DFT results

At the hybrid DFT (HSE06) level, tetragonal FeCaO4 [#82] (constrained to the CaRuO4 lattice) shows an average nearest-neighbor distance ⟨dNN⟩ of 1.777 Å and an average Fe-site bond length (4 nearest neighbors) of 1.633 Å.
According to DFT (r2SCAN), Cu2Ni [Cmcm] (on the lattice of Cu2Al) has an average nearest-neighbor distance ⟨dNN⟩ of 2.519 Å and an average Ni-site bond length (12 nearest neighbors) of 2.586 Å.
At the DFT (r2SCAN) level, tetragonal Sn2ZnMgAs4 [#82] (constrained to the MgCdSn2As4 lattice) shows an average nearest-neighbor distance ⟨dNN⟩ of 2.585 Å and an average Zn-site bond length (4 nearest neighbors) of 2.539 Å.
According to DFT (PBEsol), AlB2-type ScB2 (uniaxial ε_[0001] = +3%, ε⊥ = 0) has an average nearest-neighbor distance ⟨dNN⟩ of 2.053 Å, a shortest Sc–neighbor distance in the first coordination shell of 2.548 Å and a distance from Sc to its farthest first-shell neighbor of 2.548 Å.
At the DFT (r2SCAN) level, Rb2Na2ZrS3Se [P1] (on the lattice of Cs2Na2ZrS3Se) shows an average nearest-neighbor distance ⟨dNN⟩ of 2.728 Å and an average distance from the Rb site to its first coordination shell of 3.816 Å.
At the hybrid DFT (HSE06) level, rhombohedral AgAuCl6 [#148] (-1.5% (0001) biaxial strain, out-of-plane dimension fixed) shows an average nearest-neighbor distance ⟨dNN⟩ of 2.383 Å, a shortest Ag–neighbor distance in the first coordination shell of 2.714 Å and a distance from Ag to its farthest first-shell neighbor of 2.714 Å.
According to DFT (r2SCAN), zinc-blende MgSe (+3% (110) biaxial strain, out-of-plane dimension fixed) has an average nearest-neighbor distance ⟨dNN⟩ of 2.614 Å, a shortest Se–neighbor distance in the first coordination shell of 2.614 Å and a distance from Se to its farthest first-shell neighbor of 2.633 Å.
According to DFT (r2SCAN), MgPt2Al [P4/mmm] (on the lattice of MgAu2Al) has an average nearest-neighbor distance ⟨dNN⟩ of 2.785 Å and an average Pt-site bond length (8 nearest neighbors) of 2.785 Å.
At the DFT (r2SCAN) level, trigonal In5AlAs3Bi3 [#156] (constrained to the In5AlAs3Sb3 lattice) shows an average nearest-neighbor distance ⟨dNN⟩ of 2.636 Å and an average Bi-site bond length (4 nearest neighbors) of 2.798 Å.
At the DFT (r2SCAN) level, monoclinic In3Hg3As2PSe3 [#8] (+4.5% (010) biaxial strain, out-of-plane dimension fixed) shows an average nearest-neighbor distance ⟨dNN⟩ of 2.644 Å, a shortest P–neighbor distance in the first coordination shell of 2.552 Å and a distance from P to its farthest first-shell neighbor of 2.661 Å.
According to hybrid DFT (HSE06), tetragonal SnMnNa2S4 [#82] (+3% (001) biaxial strain, out-of-plane dimension fixed) has an average nearest-neighbor distance ⟨dNN⟩ of 2.541 Å, a shortest Sn–neighbor distance in the first coordination shell of 2.415 Å and a distance from Sn to its farthest first-shell neighbor of 2.415 Å.
According to DFT (r2SCAN), half-Heusler ZnLiAs (uniaxial ε_[110] = +2%, ε⊥ = 0) has an average nearest-neighbor distance ⟨dNN⟩ of 2.559 Å, a shortest Li–neighbor distance in the first coordination shell of 2.561 Å and a distance from Li to its farthest first-shell neighbor of 2.588 Å.
At the hybrid DFT (HSE06) level, cubic ZnO2 [#205] (+3% (001) biaxial strain, out-of-plane dimension fixed) shows an average nearest-neighbor distance ⟨dNN⟩ of 1.677 Å, a shortest O–neighbor distance in the first coordination shell of 1.461 Å and a distance from O to its farthest first-shell neighbor of 1.461 Å.
According to DFT (PBEsol), TaNbTiN3 [Amm2] (on the lattice of TaNbVN3) has an average nearest-neighbor distance ⟨dNN⟩ of 2.155 Å and an average Ti-site bond length (6 nearest neighbors) of 2.150 Å.
At the DFT (r2SCAN) level, V2Cu3 [I4/mmm] (on the lattice of V2Co3) shows an average nearest-neighbor distance ⟨dNN⟩ of 2.499 Å and an average Cu-site bond length (12 nearest neighbors) of 2.520 Å.
At the hybrid DFT (HSE06) level, Fr2CuAgO4 [Amm2] (+3% uniaxial strain along [100], other dimensions held) shows an average nearest-neighbor distance ⟨dNN⟩ of 2.156 Å, a shortest O–neighbor distance in the first coordination shell of 1.837 Å and a distance from O to its farthest first-shell neighbor of 2.004 Å.